formula & symmetry & case & functional & result & expt. \\
\hline
In3GaP4 & P-4m2 & +1.6% biaxial strain in the (001) plane & PBE+D3 & atomic volume 24.8 Å³ per atom & - \\
LiAlSn2As4 & I-4 & at 3 GPa & DFT (PBE) & directionally averaged hole effective mass (harmonic mean) 0.178 m0 & - \\
TaWS4 & P-6m2 & - & rev-vdW-DF2 & mass density 7.318 g cm⁻³; avg. NN distance rNN 2.445 Å; cell length a 3.244 Å; c-axis lattice parameter 12.27 Å; mean S-site bond distance (CN = 3) 2.445 Å & - \\
InAlN2 & Pmn21 & on the lattice of GaAlN2 & DFT-LDA & calculated bandgap 1.52 eV & Al0.5In0.5N (alloy, wurtzite, P63mc): optical gap 2.56 eV (film, sputtered on sapphire, degenerate n-type 10^20-10^21 cm-3, Burstein-Moss shifted) \\